crystal & space group & system & method & remark & result \\
\hline
triclinic C$_{10}$HgMn$_2$O$_{10}$ & P-1 & at 1.5 GPa & optPBE-vdW & - & hole conductivity effective mass (directional harmonic mean) 3.885 m_0 \\
Rb3NbSe3Te & Cmc21 & Cm order with 40% unlike pairs & DFT-r2SCAN & - & hole conductivity effective mass (directional harmonic mean) 1.300 m_0; energy relative to the R3m ordering 0.150 meV atom⁻¹ \\
tetragonal As$_2$Ba$_3$OZn & P4/mmm & at 1 GPa & DFT-r2SCAN & - & hole conductivity effective mass (directional harmonic mean) 0.326 m_0; median energy of optical transitions 4.303 eV \\
monoclinic ordered Ba$_{0.5}$Sr$_{0.5}$AlF$_5$ & C2 & - & DFT-HSE06 & doubtful & hole conductivity effective mass (directional harmonic mean) 7.024 m_0 \\
orthorhombic Ag$_3$AsS$_4$ & Pmn2$_1$ & applied [100]–[010] shear of +2.25% & MS-B86bl & - & hole conductivity effective mass (directional harmonic mean) 0.990 m_0 \\
monoclinic HfO$_5$PbSi & C2/c & - & DFT-r2SCAN & - & hole conductivity effective mass (directional harmonic mean) 1.230 m_0 \\
C22H24S2 & P-1 & at 2 GPa & rVV10 & doubtful & hole conductivity effective mass (directional harmonic mean) 1.982 m_0 \\
orthorhombic Cl$_2$CrF & Immm & +2% isotropic strain within the (001) plane & r2SCAN+rVV10 & - & hole conductivity effective mass (directional harmonic mean) 1.972 m_0; largest atomic spin magnetic moment 2.922 μB; energy relative to the unstrained structure 7.859 meV atom⁻¹; avg. in-plane stress (+ = tension) 3.423 GPa \\